According to PBEsol ΔSCF on r²SCAN+rVV10 geometries, an N atom (bonded to 2 C and Hf; one of 2 alike) of intact adsorbed Hf(NEtMe)4 on pristine bixbyite-type In2O3(111) (surface concentration Γ = 0.56 nm⁻²) (remark: its lab check passed, but had no case like this) has an EB(N 1s) (adsorbate-free surface E_vac = 0, calibrated to one experimental line) of 402.93 eV. According to r²SCAN+rVV10, the reaction Ge-H* + Ti(NMe2)4 → Ge-Ti(NMe2)3* + HNMe2 (ligand exchange on a hydrogen-ended surface) on H-saturated Ge(100)-(2×1) dimer surface, one H per dimer atom (periodic surface cell, 1.28 nm²) (remark: not checked against measurements) has a ΔE_ads before reaction (negative if bound) of -0.66 eV, an energy change on going from the separated reactants to the separated products of -0.47 eV, an E(adsorbed products) − E(separated reactants), before desorption of -0.70 eV and a ΔE_des of the gaseous product of 0.23 eV. At the r²SCAN on HSE06 geometries level, a complex of a substitutional tungsten impurity at the hafnium site and a substitutional calcium impurity at the hafnium site in monoclinic hafnium oxide (charge -1, spin 1/2, about C1 symmetry, nucleus: Ca with 7 O at 2.20 to 2.41 Å, part of the defect, 3.28 Å from the atom with the most spin) (remark: the isotropic part lacks core polarization) shows an isotropic ⁴³Ca hyperfine coupling a of -2.12 MHz and an anisotropic ⁴³Ca hyperfine constant b (A∥ = a + 2b) of -0.25 MHz. According to B3LYP-D4/C-PCM with no outer waters, the monocation [Au(C2H3O2)(OH)(H2O)2]⁺ in water solution (square planar, singlet, ligand bound by 1 carboxyl O; ligand, in any protonation state: acetate) has an internuclear distance between the most positively charged H and the O bonded to it of 0.978 angstrom, a ZPVE of 304.6 kJ mol⁻¹ and a CN of Au of 4. At the DD-RSH-CAM level, a potassium interstitial in zinc-blende ZnS (F-43m) (remark: a lower state may be missing; a further charge may be stable; this method missed its lab check) shows an upper limit of the stable charge-state range of 1 e and a lower end of the stable charge-state range of 0.00 e. At the CCSD(T)//ωB97X-D3(BJ) level, the Ta(NH2)4 + NH2 dissociation channel of the isolated Ta(NH2)5 molecule (remark: not checked against measurements) shows a BDE at 0 K of 3.64 eV. According to r2SCAN, interfacial Mg in the Rh(111)/N-TiN(111) coincidence interface (N-terminated TiN) (solute coverage 1 atom per 1.00 nm², 16:13 coincidence cell, 13.9° rotation, TiN strained -0.4% and -0.4%) (remark: this method missed its lab check; an idealized interface, with no sites tried inside the TiN; the host has moments that may be an artifact) has a solute-induced change in the work of separation per solute atom in the Rice-Wang model, solute on the TiN side after fracture (negative = embrittling) of -0.63 eV and a change in ideal work of separation per unit area on solute segregation, solute remaining on the TiN surface of -0.10 J/m^2. At the r2SCAN level, a Ga atom (bonded to 5 O and 1 H; to 5 O without the defect; 2.02 Å from the defect) at interstitial H (charge -1; as H on metal; nearest metals Ga at 1.6 Å, Ga at 2.0 Å, Ga at 2.7 Å, Ga at 2.9 Å and Ga at 2.9 Å) in Ga2O3 (amorphous) (remark: such values missed their lab check; a learned potential made the glass; usually not the lowest form at this charge) shows a ⁷¹Ga NMR quadrupolar coupling parameter C_Q of 15.8 MHz and a quadrupolar asymmetry parameter ηQ of 0.51. At the rev-vdW-DF2 level, Al(iPr-amd)Cl adsorbed on Al/Cu-terminated η2-CuAl(001) (axes b < c < a) (iPr-amd: N,N'-diisopropylacetamidinate) shows a d(Al_ads–Cu_surf), shortest of 2.36 angstrom, a shortest aluminum-aluminum bond from adsorbate to surface of 2.86 angstrom, a d(C_ads–Al_surf), shortest of 2.10 angstrom, a d(N_ads–Al_surf), shortest of 2.02 angstrom, a d_Al–C of the adsorbed species of 2.50 angstrom and a longest C–C bond in the adsorbed species of 1.53 angstrom. At the LDA level, a CuInP2Se6 monolayer with the CuInP2S6 prototype structure (at +4% biaxial strain, in a form with the mobile ion in the middle plane, moved towards the other metal, on the polar form's lattice) (remark: not checked against measurements) shows an energy relative to the polar phase of 70.73 meV per 10-atom cell. At the r2SCAN level, interstitial O in amorphous In-Ga oxide (In:Ga = 2:1) (at a site where it rests at charge 0 as a peroxide ion, with O bonded to Ga at 2.07 Å, In at 2.31 Å, In at 2.55 Å, and O bonded to In at 2.14 Å, In at 2.19 Å, Fermi level at the conduction band minimum, against ½O2) (remark: a learned potential made the glass; not checked against measurements, and a related check on crystals missed; a single hole may be bound too weakly; one site in one model) shows a formation energy in charge state -1 of 0.26 eV. According to RPBE//rev-vdW-DF2, the elementary step HCOOH* → HCO* + OH* on Mo(110) at an I precoverage of 5.3 nm⁻² (cell cross-section 1.12 nm^2) (remark: the layer rearranges into a higher form than its reference, and a lower one may exist; the reactant is unbound in this method, so this means little) has an activation energy from the adsorbed reactant of 0.29 eV.